With r2SCAN shifted to the HSE06 gap, we obtain for Bi<sub>3</sub>ScTi<sub>3</sub>O<sub>12</sub> in Pc, no. 7 an optical absorption edge at 1 μm⁻¹ (direct transitions only) of 4.19 eV, a calculated blueshift of the absorption onset from the bandgap of 0.37 eV, an optical absorption edge at 10 μm⁻¹ (direct transitions only) of 4.48 eV, a direct absorption coefficient at 589 nm of 0.00 per μm and a limiting efficiency of a 0.5-micrometre-thick solar cell based on the direct absorption spectrum of 0.0 %. Calculations on BaEuVO<sub>4</sub> in C2, no. 5 with r2SCAN+U yield a formation energy from the elements of -2.99 eV per atom. Calculations on C<sub>4</sub>H<sub>12</sub>Cl<sub>2</sub>FeO<sub>4</sub> in P2<sub>1</sub>/c, no. 14 with r2SCAN+rVV10 yield a number of 3d electrons per iron atom in filled states of 6.2, an occupied Fe 3d band center relative to the valence band maximum of -3.05 eV, a number of 1s electrons per hydrogen atom in filled states of 0.6, an occupied H 1s band center relative to the valence band maximum of -7.55 eV, a number of 2p electrons per carbon atom in filled states of 2.7 and an occupied C 2p band center relative to the valence band maximum of -7.28 eV. With r2SCAN, we obtain for Gd<sub>3</sub>(BO<sub>3</sub>)<sub>2</sub>F<sub>3</sub> in C2/c, no. 15 a distance between the nearest boron and oxygen atoms of 1.37 Å and a distance between the nearest gadolinium and fluorine atoms of 2.28 Å.